DFT results

| Formula | Space group | Method | Calculated difference between the minimum direct gap and the fundamental gap with the TASK functional [eV] |
|---|---|---|---|
| Ag1 Cu1 Si1 Te4 Zn1 | I-4 | TASK | 0.00 |
| O6 Sc2 W1 | P4_2/mnm | TASK | 0.00 |
| O6 Sb1 Sc1 Sr2 | P2_1/c | TASK | 0.00 |
| karrooite (MgTi2O5) | Cmcm | TASK | 0.05 |
| ilmenite-type CaSnO3 | - | TASK | 0.31 |
| Zr3SnO8 | P-43m | TASK | 0.05 |
| Li7TaO6 | P1 | TASK | 0.15 |
| Au1 La1 O3 | C2/m | TASK | 0.02 |
| β-HfB2O5 | - | TASK | 0.11 |
| SrGa2As2 | P2/m | TASK | 0.00 |
| ilmenite-type MgSnO3 | - | TASK | 0.19 |
| olivine-type LiScSiO4 | - | TASK | 0.00 |